Simulation summary

Task: estimate the DFT-r2SCAN result for cubic MgCuAgGa intermetallic (space group F-43m, no. 216).
Answer: copper 3d occupation number per atom 9.8, centroid of the occupied Cu 3d PDOS (EF = 0) -3.41 eV, silver 4d occupation number per atom 9.8, centroid of the occupied Ag 4d PDOS (EF = 0) -5.94 eV, gallium 4s occupation number per atom 1.5 and centroid of the occupied Ga 4s PDOS (EF = 0) -6.95 eV

Q: What does r²SCAN+rVV10 give for tetragonal copper manganese telluride CuMnTe2 (space group P-4m2, no. 115)?
A: The copper 3d occupation number per atom is 9.7, the centroid of the occupied Cu 3d PDOS (EF = 0) is -2.41 eV, the manganese 3d occupation number per atom is 5.4, the centroid of the occupied Mn 3d PDOS (EF = 0) is -3.26 eV, the tellurium 5s occupation number per atom is 1.8 and the centroid of the occupied Te 5s PDOS (EF = 0) is -11.16 eV.

Q: What does DFT-r2SCAN give for rhombohedral Ta3SbP6O24 (space group R3, no. 146)?
A: The tantalum 5d occupation number per atom is 2.3, the VBM-referenced center of mass of the occupied Ta 5d partial DOS is -6.19 eV, the antimony 5s occupation number per atom is 1.8, the VBM-referenced center of mass of the occupied Sb 5s partial DOS is -5.28 eV, the antimony 5p occupation number per atom is 1.2 and the VBM-referenced center of mass of the occupied Sb 5p partial DOS is -6.12 eV.

Task: estimate the DFT-r2SCAN result for cubic BaNiGa intermetallic (space group P213, no. 198).
Answer: gallium 4p occupation number per atom 2.7 and centroid of the occupied Ga 4p PDOS (EF = 0) -1.86 eV

Task: estimate the r²SCAN+U result for monoclinic silver plutonium oxide AgPuO4 (space group C2/m, no. 12).
Answer: oxygen 2p occupation number per atom 4.5 and centroid of the occupied O 2p PDOS (EF = 0) -3.37 eV

Q: What does DFT-r2SCAN give for La2PtGe (space group P21/m)?
A: The lanthanum 5d occupation number per atom is 2.0, the centroid of the occupied La 5d PDOS (EF = 0) is -2.31 eV, the lanthanum 4f occupation number per atom is 0.2, the centroid of the occupied La 4f PDOS (EF = 0) is -1.76 eV, the platinum 5d occupation number per atom is 8.9 and the centroid of the occupied Pt 5d PDOS (EF = 0) is -3.37 eV.

Q: What does r²SCAN+U give for A-site-ordered perovskite Cr4Cu3BiO12?
A: The bismuth 6s occupation number per atom is 1.8, the centroid of the occupied Bi 6s PDOS (EF = 0) is -8.74 eV, the bismuth 6p occupation number per atom is 1.2, the centroid of the occupied Bi 6p PDOS (EF = 0) is -4.77 eV, the copper 3d occupation number per atom is 9.2 and the centroid of the occupied Cu 3d PDOS (EF = 0) is -3.51 eV.

Q: What does DFT-r2SCAN give for HfNi2Sn2 (space group P4/nmm)?
A: The tin 5p occupation number per atom is 3.0 and the centroid of the occupied Sn 5p PDOS (EF = 0) is -3.75 eV.

Task: estimate the DFT-r2SCAN result for monoclinic gold indium antimonide Au5InSb2 (space group P21/m, no. 11).
Answer: antimony 5s occupation number per atom 1.8, centroid of the occupied Sb 5s PDOS (EF = 0) -9.42 eV, antimony 5p occupation number per atom 3.4 and centroid of the occupied Sb 5p PDOS (EF = 0) -3.74 eV

Task: estimate the DFT-r2SCAN result for Y3PdGa12 (space group P4/mmm).
Answer: yttrium 4d occupation number per atom 2.4, centroid of the occupied Y 4d PDOS (EF = 0) -2.67 eV, palladium 4d occupation number per atom 9.3, centroid of the occupied Pd 4d PDOS (EF = 0) -3.55 eV, gallium 4s occupation number per atom 1.1 and centroid of the occupied Ga 4s PDOS (EF = 0) -6.08 eV

Task: estimate the DFT-r2SCAN result for monoclinic vanadium diphosphide (space group C2/m, no. 12).
Answer: vanadium 3d occupation number per atom 4.1, centroid of the occupied V 3d PDOS (EF = 0) -2.32 eV, phosphorus 3p occupation number per atom 3.5 and centroid of the occupied P 3p PDOS (EF = 0) -4.04 eV

Task: estimate the r²SCAN+rVV10 result for NaCdAlCl6 (space group P312).
Answer: cadmium 4d occupation number per atom 10, VBM-referenced center of mass of the occupied Cd 4d partial DOS -6.42 eV, aluminum 3p occupation number per atom 1.5, chlorine 3p occupation number per atom 5.6 and VBM-referenced center of mass of the occupied Cl 3p partial DOS -1.53 eV

Q: What does DFT-r2SCAN give for hexagonal lanthanum zirconium phosphide La3ZrP5 (space group P63/mcm, no. 193)?
A: The lanthanum 5d occupation number per atom is 2.0, the lanthanum 4f occupation number per atom is 0.2, the centroid of the occupied La 4f PDOS (EF = 0) is -1.50 eV, the zirconium 4d occupation number per atom is 2.9, the phosphorus 3p occupation number per atom is 3.7 and the centroid of the occupied P 3p PDOS (EF = 0) is -2.23 eV.

Q: What does DFT-r2SCAN give for SrLa5Zn4 (space group P4/mmm)?
A: The lanthanum 5d occupation number per atom is 2.6, the centroid of the occupied La 5d PDOS (EF = 0) is -1.41 eV, the lanthanum 4f occupation number per atom is 0.1, the centroid of the occupied La 4f PDOS (EF = 0) is -0.91 eV, the zinc 3d occupation number per atom is 9.9 and the centroid of the occupied Zn 3d PDOS (EF = 0) is -7.17 eV.

Task: estimate the DFT-r2SCAN result for tetragonal Nb2WRh intermetallic (space group P4/mmm, no. 123).
Answer: niobium 4d occupation number per atom 4.1, centroid of the occupied Nb 4d PDOS (EF = 0) -2.90 eV, tungsten 5d occupation number per atom 5.0, centroid of the occupied W 5d PDOS (EF = 0) -2.55 eV, rhodium 4d occupation number per atom 8.2 and centroid of the occupied Rh 4d PDOS (EF = 0) -3.37 eV

Q: What does DFT-r2SCAN give for hexagonal calcium hydroxide bromide (space group P63mc, no. 186)?
A: The oxygen 2p occupation number per atom is 5.2, the VBM-referenced center of mass of the occupied O 2p partial DOS is -2.39 eV, the hydrogen 1s occupation number per atom is 0.3, the VBM-referenced center of mass of the occupied H 1s partial DOS is -5.01 eV, the bromine 4p occupation number per atom is 5.7 and the VBM-referenced center of mass of the occupied Br 4p partial DOS is -1.20 eV.